Calculations on a Pb dopant on a Si site in α-quartz silica (total spin moment of 1 μB in the -1 charge state and 0 μB in the -2 charge state) with DD-r2SCAN (remark: such values missed their lab check) yield a ΔE$_{rel}$ at q = -1, initial geometry q = -2 of 2.16 eV and a ΔE$_{rel}$ at q = -2, initial geometry q = -1 of 1.93 eV.
Calculations on the reaction O-H* + MoO2Cl2 → O-MoO2Cl* + HCl at a full inhibitor layer of (dimethylamino)trimethylsilane (bound by SiMe3(NMe2) + H* → SiC3H9* + C2H7N; 2.7 per nm²) on model native oxide of Mo: a-MoO$_3$, 4.1 OH nm⁻² (slab cell with a surface area of 1.46 nm²) with ωB97M-V//r2SCAN+rVV10 (remark: not checked against measurements; a surface atom is drawn up, over an unknown barrier; one patch of a glass that a learned potential made) yield a reaction energy including product desorption, relative to the separated reactants of -0.05 eV.
With r2SCAN, we obtain for an In atom (bonded to 6 O; 3.00 Å from the defect) at interstitial H (charge -1; as a hydroxyl; nearest metals Zn at 2.4 Å, Zn at 2.4 Å, Zn at 2.5 Å, In at 2.7 Å and In at 3.0 Å) in a-InZnO (In:Zn = 1:1) (remark: not checked against measurements; a learned potential made the glass; it may ionize in a larger cell; metals trap two of the electrons, and in HSE06 such forms are almost never as stable as charge +1; without the cell's charged background, about 0.2 eV higher per unit of positive charge; with the core hole its sign may differ) a ΔE$_B$(In 1s, initial state) with respect to the pristine-film In average of -0.40 eV and an initial-state In 1s core-level shift (CLS) from the same atom's binding energy in the pristine structure of -0.15 eV.
With dielectric-dependent r2SCAN hybrid on r2SCAN geometries, we obtain for the threading screw (c-type) dislocation in AlN [P63mc] (Burgers vector [0001], line along [0001], lowest core structure found, dipole array with cores 19 Å apart) (remark: not checked against measurements) a total dislocation energy per unit length, core plus elastic of 4.556 eV/Å.
Calculations on a Hf atom (in C9H24HfN3; bonded to 3 N, and to 3 O of the surface) of the adsorbed product of the step O-H* + Hf(NEtMe)4 → O-Hf(NEtMe)3* + HNEtMe on hydroxylated β-Ga2O3(010), with 5.8 terminal OH and 5.8 bridging OH per nm² (coverage 0.73 per nm²) with HSE06 ΔSCF on r2SCAN+rVV10 geometries (remark: not checked against measurements; the product may have lower forms; less sure for a transition metal in a compound) yield a Hf 4f7/2 XPS chemical shift vs. Hf bonded to 4 N in TEMAHf vapor of -0.09 eV.
With transition-state theory on rev-vdW-DF2//r2SCAN+rVV10, we obtain for the reaction O-[C3H9Si]* + MoO2Cl2 → O-MoOCl2(O[C3H9Si])* at a full inhibitor layer of (dimethylamino)trimethylsilane (bound by SiMe3(NMe2) + H* → SiC3H9* + C2H7N; 2.7 per nm²) on amorphous WO$_3$ surface bearing 4.1 OH groups per square nanometer, a model of the native oxide on W metal (10 Pa gas pressure, 1.46 nm² cell) (remark: not checked against measurements; one patch of a glass that a learned potential made; with estimated vibrations) a log10[k(400 °C)/s⁻¹] for the adsorbed precursor state reacting of -1.7.
Calculations on B2 MgTl with r2SCAN yield a cell length a of 3.632 Å. In the lab, MgTl (Pm-3m) shows a = 3.635 Å (CsCl type (B2)).
Calculations on diffusion of the Ni self-interstitial along the Σ11 (113)[1-10] symmetric tilt grain boundary in fluorite NiSi2 with RPBE (remark: not checked against measurements; the defect's lowest form includes an antisite, and might come apart) yield an energy barrier to migration along [1$\bar{1}$0] of 0.56 eV.
Calculations on the gas-phase dissociative ionization e⁻ + SiH2(NMe2)2 → SiH2(NMe2) + NMe2⁺ + 2 e⁻ with r2SCAN-D4//ωB97X-D3(BJ) (remark: not checked against measurements; a ground state's spin is unsure; the ion is taken intact, though it has a lower isomer) yield a thermodynamic threshold (T = 0 K) of 12.19 eV.
Calculations on the N vacancy in hexagonal gallium nitride (charge state +1, free-carrier scattering neglected, defect concentration 1 × 10²⁰ cm⁻³, directionally averaged) with HSE06 (partly with r2SCAN force constants) + T-matrix and Boltzmann transport (remark: the same calculation in r2SCAN missed its lab check on dopants that give free carriers; the defect's scattering is probably a little low; a lower structure may have been missed; this charge state may not be the stable one) yield a phonon thermal conductivity at room temperature with mean free paths limited to 20 nm by boundary scattering of 16.2 W/(m·K), a phonon thermal conductivity at room temperature with mean free paths limited to 100 nm by boundary scattering of 32.1 W/(m·K) and a phonon thermal conductivity at room temperature with mean free paths limited to 1000 nm by boundary scattering of 52.6 W/(m·K).
With r2SCAN+rVV10 on rescaled PBEsol geometries, we obtain for a kink in the {100}-microfaceted close-packed step (A step) on the (111) surface of cubic copper [#225] (from the unreconstructed (15 13 23) vicinal surface, kink spacing 11.4 Å, terrace width 8.3 Å) (remark: this method missed its lab check; not converged with the slab's thickness or the k-mesh) a kink creation energy of 146 meV, an estimated mean kink–kink distance for noninteracting thermal kinks at T = 25 °C of 37 nm, an estimated mean kink–kink distance for noninteracting thermal kinks at T = 200 °C of 4.8 nm and an estimated mean kink–kink distance for noninteracting thermal kinks at T = 400 °C of 1.8 nm.
Calculations on thermal Mo ALD on Mo(111) with Mo((CH$_3$)$_3$CN)2(N(CH$_3$)$_2$)2 as the precursor and then O$_2$ as the co-reactant (doses: 10 Pa for 2 s then 100 Pa for 10 s, with 5 s purges) with a mean-field microkinetic model on optB88-vdW//rev-vdW-DF2 (worse than guessing on published processes) (remark: this model missed its lab check; the model has no sink for the precursor's carbon, so any that stays limits growth; saturation is unsure, as dense layers rebuild the surface) yield a lower limit of the ALD temperature window (scanned from 50 to 400 °C) of 400 °C.
Calculations on a Ta atom (bonded to 5 Cl, and to O of the surface) of intact adsorbed TaCl5 on bare amorphous InGaZnO$_4$ substrate (coverage = 0.86/nm2) with r2SCAN ΔSCF on r2SCAN+rVV10 geometries (remark: not checked against measurements; one small patch, and a learned potential made the glass; partly dissociated, with a bond stretched by over 18%; a bond of the surface opens; less sure for a transition metal in a compound) yield an initial-state Ta 4f7/2 chemical shift referenced to Ta bonded to 5 Cl atoms in the free TaCl$_5$ molecule of -0.11 eV.
With r2SCAN+rVV10//rev-vdW-DF2, we obtain for the elementary step CH3CH2C(O)CHCHCHC* + O* → CH3CH2C(O)CHCCHC* + OH* on Ru(0001) (remark: not checked against measurements) a surface reaction energy ΔE, each adsorbate in its own cell of 0.51 eV.
Calculations on Pca2₁ Hf$_{0.25}$Zr$_{0.75}$O$_2$ with an uncompensated oxygen-vacancy concentration of 3.12% of the O sublattice (σ = 0, Zr$_{24}$Hf$_8$O$_{62}$ SQS (one configuration), homogeneous P reversal through P4_2/nmc) with PBEsol (remark: not checked against measurements) yield a polarisation switching barrier of 52.5 meV per formula unit, a relative energy of the reversed state (initial state = 0, dopants not redistributed) of 0.6 meV per formula unit and a P$_{sp}$ (half the switching charge along c) of 56.5 μC/cm2.
With ωB97M-V//ωB97X-D3(BJ), we obtain for gaseous MgBr (name: magnesium monobromide) a Mg 3s character of the vertically ionized orbital of 73 %, a Br 4p character of the vertically ionized orbital of 16 %, a fraction of the vertically ionized orbital outside the occupied free-atom shells of 9 % and a root-mean-square radius of the orbital emptied on vertical ionisation of 2.0 Å.
With r2SCAN+rVV10, we obtain for Si-doped monoclinic Hf$_{0.5}$Zr$_{0.5}$O$_2$ (P21/c) with 6.25% of cation sites substituted (lattice-matched to the polar phase's (111) plane under +3% biaxial strain, own minimum-energy orientation, cation disorder from a single Hf$_{15}$Zr$_{15}$Si$_2$O$_{64}$ SQS) an effective coordination of O atoms of 3.1 and a mean bond distance of O to its bonded neighbours of 2.089 Å.
Calculations on the reaction SiH3CH3(g) → SiH2CH3* + H* (dissociative adsorption) at the two atoms of one dimer (bare Ge and bare Ge) on clean, fully strained Si$_{0.75}$Ge$_{0.25}$(001)-2×1, lattice-matched in plane to Si (strain −1.0%) (lateral cell area of 2.36 nm²) with RPBE//r2SCAN+rVV10 (remark: r2SCAN+rVV10 missed its lab check on barriers; one random arrangement of the alloy) yield an E$_a$ from the adsorbed state of 0.63 eV, a ΔE‡ measured from the infinitely separated reactants of 0.76 eV, an E$_a$,rev of 1.61 eV and an overall reaction barrier, maximum energy rise from any state to a subsequent state of 0.76 eV.
Calculations on the gas-phase ligand exchange NbF5 + Al(CH3)2Cl → NbClF4 + Al(CH3)2F with CCSD(T)//ωB97X-D3(BJ) (remark: not checked against measurements) yield a reaction enthalpy ΔH$_r$ (298 K) of 1.7 kJ/mol.
With r2SCAN, we obtain for the nitrogen-on-oxygen substitutional defect in amorphous indium-gallium-zinc oxide (In:Ga:Zn molar ratio of 3:1:1) (charge +1, as N bonded to an O, with O bonded to Zn at 1.98 Å, Ga at 2.18 Å, In at 2.53 Å, and N bonded to In at 2.15 Å, In at 2.20 Å, In at 2.27 Å) (remark: a learned potential made the glass) a r(O–N) of 1.519 Å, a highest defect-mode frequency in the harmonic, fixed-host approximation of 728 1/cm, a Bader effective charge of that O of -0.90 e and a Bader effective charge of that N of -0.85 e.
Calculations on the reaction Mo(HF)(NH)F3* → Mo(NH)F3* + HF* on Mo/N-terminated β-Mo2N(001) with harmonic transition-state theory on rev-vdW-DF2 (remark: this method missed its lab check on barriers) yield a decadic logarithm of the forward rate coefficient in s⁻¹ at 200 °C of 11.5, a decadic logarithm of the forward rate coefficient in s⁻¹ at 300 °C of 11.7, a decadic logarithm of the forward rate coefficient in s⁻¹ at 400 °C of 11.8 and a lg(k$_{rev}$/s⁻¹) at 300 °C, site-normalised, unit coverages of 10.3.
Calculations on the divacancy (V$_{C}$–V$_{C}$) in cubic carbon [#227] (charge 0, spin 1, about C2 symmetry, nucleus: C with 4 C at 1.54 to 1.56 Å, 4.4 Å from the atom with the most spin, mean of 2 alike) with HSE06 (remark: the ground state is unsure; may be spin-contaminated) yield a smallest-magnitude principal value of the ¹³C hyperfine tensor of -6.86 MHz, a principal ¹³C hyperfine coupling constant of intermediate magnitude of -7.01 MHz, a largest-magnitude principal component of the carbon-13 HFC tensor of -11.2 MHz and a core spin-polarisation contribution to the ¹³C Fermi contact term of 1.50 MHz.
Calculations on Ge-doped monoclinic ZrO$_2$ (P21/c) with 9.38% of cation sites substituted (cell and ions relaxed to zero stress, single Zr$_{29}$Ge$_3$O$_{64}$ SQS cell) with r2SCAN+rVV10 (remark: the monoclinic phase is strongly distorted) yield a mass per unit volume of 5.801 g/cm3 and an effective frequency of the polar phonons of 342 1/cm.
With r2SCAN+rVV10, we obtain for wurtzite-structure AlN containing 8.33 at.% magnesium and 8.33 at.% hafnium relative to total cations ((0001) film, equibiaxial strain -2%, one SQS realization (Al$_{40}$Mg$_4$Hf$_4$N$_{48}$), single polarization domain) (remark: not checked against measurements) an e33 of 1.48 C m⁻², an e31 of -0.76 C m⁻², an e15 of -0.46 C m⁻² and an effective piezoelectric stress coefficient e$_{31}$,f of a clamped film of -1.25 C m⁻².
With DD-r2SCAN, we obtain for a Cl dopant on a C site in 4H-silicon carbide (at the h site of C, total magnetic moment 0 μ_B for q = +3 and 1 μ_B for q = +2, metastable configuration for q = +3) a triple donor level (3+/2+) above E$_v$ of 1.87 eV and a triple donor level (3+/2+) below E$_c$ of 1.63 eV.
With HSE06, we obtain for wurtzite-structure GaN containing 4.17 at.% zinc and 4.17 at.% titanium relative to total cations (zero stress, one Ga$_{44}$Zn$_2$Ti$_2$N$_{48}$ special quasirandom structure (SQS), single-domain) (remark: the same calculation in r2SCAN+rVV10 missed its lab check) a piezoelectric coefficient d$_{33}$ of 2.8 pm/V, a piezoelectric coefficient d$_{31}$ of -1.4 pm/V, a piezoelectric coefficient d$_{15}$ of -2.8 pm/V and a d$_{33}$,f of a substrate-clamped film along the c axis of 2.06 pm/V.
Calculations on tetragonal (P42/nmc) ZrO2 with Al on 6.25% of the cation sites and W on 3.12% of the cation sites (stress-free, one quasi-random Zr29Al2WO64 cell) with PBEsol (remark: not checked against measurements; the tetragonal cell is distorted, and is tetragonal only on average) yield a pseudocubic short-axis length of 5.054 Å, a pseudocubic lattice parameter b$_{pc}$, with a$_{pc}$ ≤ b$_{pc}$ ≤ c$_{pc}$ of 5.060 Å and a pseudocubic long-axis length of 5.226 Å.
With optB88-vdW//rev-vdW-DF2, we obtain for cleavage of nitrogen from surface-bound HCN, with CH and N both staying adsorbed, on Al$_3$Ta(110) terminated by aluminum (remark: the same calculation in rev-vdW-DF2 missed its lab check) a reaction barrier measured from the adsorbed reactant of 0.56 eV and an E$_a$,app (from the gas-phase reactant) of -0.75 eV.
Calculations on O3 adsorbed on fluorinated monoclinic ZrO2(-111), with 18.0 F per nm² (coverage 0.75 per nm², intact) with ωB97M-V//r2SCAN+rVV10 (remark: not checked against measurements; the surface is metastable, as it has a lower form) yield a binding energy to the surface (negative if bound) of -0.47 eV.
Calculations on the fluorine-on-oxygen substitutional defect in amorphous indium-gallium-zinc oxide (In:Ga:Zn molar ratio of 2:3:1) (at the oxygen site whose three bonds to indium measured 2.05, 2.08 and 2.11 Å before defect formation) with HSE06 (relaxed in HSE06) (remark: a learned potential made the glass; not checked against measurements; one site in one model; the ion has left its site, so it's more like an interstitial near a neutral vacancy; the glass itself moved as HSE06 relaxed it) yield a transition level (1+/1−) below E$_c$ of -0.82 eV.
Calculations on a Mg dopant on a Ti site in rutile (titanium dioxide) (charge -1, spin 1/2, about Cs symmetry, nucleus: Mg with 6 O at 2.03 to 2.08 Å, part of the defect, 2.08 Å from the atom with the most spin) with HSE06 (remark: this charge is never the stable one) yield a ²⁵Mg NQCC of 2.63 MHz, an EFG asymmetry parameter η of 0.37, an atomic spin population (Voronoi partitioning) of -0.003 electrons, a s-orbital spin population in the atom's PAW sphere of -0.001 electrons and a PAW-sphere p spin population of the atom of -0.001 electrons.
With DD-PBE0, we obtain for the F-for-O substitution in amorphous In-Ga oxide with 1 In to every 2 Ga (in place of an O atom that was bonded to Ga at 1.94 and 1.97 Å and In at 2.19 Å, Fermi level at the bottom of the conduction band, with 1/2 F$_2$ and 1/2 O$_2$ as references) (remark: a learned potential made the glass; not checked against measurements; one site in one model; includes a lasting rearrangement of the glass) a formation energy in charge state -1 of 0.19 eV.